Simulation summary

With HISS, we obtain for InSbSe4 (space group P1) (remark: doubtful: it includes the strain energy of another functional's geometry) an energy per atom referenced to the P2/m atomic arrangement of -63.26 meV atom⁻¹.
Calculations on ZrPtS4 (space group P2/c) with HSE03+SOC (remark: doubtful: it includes the strain energy of another functional's geometry) yield an energy per atom referenced to the P2/m atomic arrangement of -19.98 meV atom⁻¹.